Simulation summary

orthorhombic LiTlSnO4 (#26) by HSE → BTE-calculated κ_latt in the direction of easiest heat flow at 300 K (DFT-HSE06) 7.78 W m⁻¹ K⁻¹
Ca2BiScO6 (P21/c), temperature: 300 by HSE → BTE-calculated κ_latt in the direction of easiest heat flow at 300 K (DFT-HSE06) 4.55 W m⁻¹ K⁻¹, average lattice thermal conductivity without isotope scattering at 300 K from the Boltzmann transport equation using HSE06 4.14 W m⁻¹ K⁻¹, four-phonon scattering fraction for heat-carrying phonons at 300 K (BTE, HSE06) 11.4 %, phonon mean free path at 50% cumulative lattice thermal conductivity at 300 K (BTE, HSE06) 40.2 nm, BTE-calculated a-axis lattice thermal conductivity κ_L at T = 300 K at the HSE06 level 3.99 W m⁻¹ K⁻¹, lattice contribution to the thermal conductivity along b at 300 K (Boltzmann transport, HSE06 hybrid functional) 3.87 W m⁻¹ K⁻¹
monoclinic BeAl2SiN4 (#7), temperature: 300, grain: 20 by HSE → BTE-calculated κ_latt in the direction of easiest heat flow at 300 K (DFT-HSE06) 125.24 W m⁻¹ K⁻¹, average lattice thermal conductivity without isotope scattering at 300 K from the Boltzmann transport equation using HSE06 117.63 W m⁻¹ K⁻¹, four-phonon scattering fraction for heat-carrying phonons at 300 K (BTE, HSE06) 1.5 %, phonon mean free path at 50% cumulative lattice thermal conductivity at 300 K (BTE, HSE06) 240.6 nm, BTE-calculated a-axis lattice thermal conductivity κ_L at T = 300 K at the HSE06 level 124.65 W m⁻¹ K⁻¹, lattice contribution to the thermal conductivity along b at 300 K (Boltzmann transport, HSE06 hybrid functional) 104.01 W m⁻¹ K⁻¹
Ca2HfO4 (Pbca), temperature: 300 by HSE → BTE-calculated κ_latt in the direction of easiest heat flow at 300 K (DFT-HSE06) 5.95 W m⁻¹ K⁻¹, average lattice thermal conductivity without isotope scattering at 300 K from the Boltzmann transport equation using HSE06 5.33 W m⁻¹ K⁻¹, four-phonon scattering fraction for heat-carrying phonons at 300 K (BTE, HSE06) 6.3 %, phonon mean free path at 50% cumulative lattice thermal conductivity at 300 K (BTE, HSE06) 36.7 nm, BTE-calculated a-axis lattice thermal conductivity κ_L at T = 300 K at the HSE06 level 5.95 W m⁻¹ K⁻¹, lattice contribution to the thermal conductivity along b at 300 K (Boltzmann transport, HSE06 hybrid functional) 5.06 W m⁻¹ K⁻¹
cubic Ba2LuSbO6 (#225) by HSE → BTE-calculated κ_latt in the direction of easiest heat flow at 300 K (DFT-HSE06) 4.82 W m⁻¹ K⁻¹
cubic BaSrNiWO6 (#216), temperature: 300 by HSE (remark: without scattering by spins) → BTE-calculated κ_latt in the direction of easiest heat flow at 300 K (DFT-HSE06) 2.29 W m⁻¹ K⁻¹, average lattice thermal conductivity without isotope scattering at 300 K from the Boltzmann transport equation using HSE06 2.30 W m⁻¹ K⁻¹, BTE-calculated a-axis lattice thermal conductivity κ_L at T = 300 K at the HSE06 level 2.29 W m⁻¹ K⁻¹, lattice contribution to the thermal conductivity along b at 300 K (Boltzmann transport, HSE06 hybrid functional) 2.29 W m⁻¹ K⁻¹, lattice part of the thermal conductivity parallel to c at 300 K (Boltzmann transport theory, HSE06 hybrid DFT) 2.29 W m⁻¹ K⁻¹
rhombohedral MgZrO3 (#161), temperature: 300 by HSE → BTE-calculated κ_latt in the direction of easiest heat flow at 300 K (DFT-HSE06) 11.13 W m⁻¹ K⁻¹, average lattice thermal conductivity without isotope scattering at 300 K from the Boltzmann transport equation using HSE06 10.44 W m⁻¹ K⁻¹, four-phonon scattering fraction for heat-carrying phonons at 300 K (BTE, HSE06) 3.5 %, phonon mean free path at 50% cumulative lattice thermal conductivity at 300 K (BTE, HSE06) 47.2 nm, BTE-calculated a-axis lattice thermal conductivity κ_L at T = 300 K at the HSE06 level 9.88 W m⁻¹ K⁻¹, lattice contribution to the thermal conductivity along b at 300 K (Boltzmann transport, HSE06 hybrid functional) 9.88 W m⁻¹ K⁻¹
orthorhombic Cd3Te2S (#36), temperature: 300 by HSE → BTE-calculated κ_latt in the direction of easiest heat flow at 300 K (DFT-HSE06) 4.68 W m⁻¹ K⁻¹, average lattice thermal conductivity without isotope scattering at 300 K from the Boltzmann transport equation using HSE06 4.33 W m⁻¹ K⁻¹, four-phonon scattering fraction for heat-carrying phonons at 300 K (BTE, HSE06) 20.3 %, phonon mean free path at 50% cumulative lattice thermal conductivity at 300 K (BTE, HSE06) 197.0 nm, BTE-calculated a-axis lattice thermal conductivity κ_L at T = 300 K at the HSE06 level 4.12 W m⁻¹ K⁻¹, lattice contribution to the thermal conductivity along b at 300 K (Boltzmann transport, HSE06 hybrid functional) 4.03 W m⁻¹ K⁻¹
NaAsTeO6 (P-31c), temperature: 300 by HSE → BTE-calculated κ_latt in the direction of easiest heat flow at 300 K (DFT-HSE06) 19.65 W m⁻¹ K⁻¹, average lattice thermal conductivity without isotope scattering at 300 K from the Boltzmann transport equation using HSE06 13.74 W m⁻¹ K⁻¹, four-phonon scattering fraction for heat-carrying phonons at 300 K (BTE, HSE06) 13.4 %, phonon mean free path at 50% cumulative lattice thermal conductivity at 300 K (BTE, HSE06) 57.9 nm, BTE-calculated a-axis lattice thermal conductivity κ_L at T = 300 K at the HSE06 level 19.65 W m⁻¹ K⁻¹, lattice contribution to the thermal conductivity along b at 300 K (Boltzmann transport, HSE06 hybrid functional) 19.65 W m⁻¹ K⁻¹
trigonal Mg3As2 by HSE → BTE-calculated κ_latt in the direction of easiest heat flow at 300 K (DFT-HSE06) 2.11 W m⁻¹ K⁻¹
orthorhombic La2BeO4 (#62) by HSE → BTE-calculated κ_latt in the direction of easiest heat flow at 300 K (DFT-HSE06) 5.66 W m⁻¹ K⁻¹
monoclinic Mg2SbN3 (#12), temperature: 300, grain: 50 by HSE → BTE-calculated κ_latt in the direction of easiest heat flow at 300 K (DFT-HSE06) 15.33 W m⁻¹ K⁻¹, average lattice thermal conductivity without isotope scattering at 300 K from the Boltzmann transport equation using HSE06 14.71 W m⁻¹ K⁻¹, four-phonon scattering fraction for heat-carrying phonons at 300 K (BTE, HSE06) 3.9 %, phonon mean free path at 50% cumulative lattice thermal conductivity at 300 K (BTE, HSE06) 88.0 nm, BTE-calculated a-axis lattice thermal conductivity κ_L at T = 300 K at the HSE06 level 15.33 W m⁻¹ K⁻¹, lattice contribution to the thermal conductivity along b at 300 K (Boltzmann transport, HSE06 hybrid functional) 15.04 W m⁻¹ K⁻¹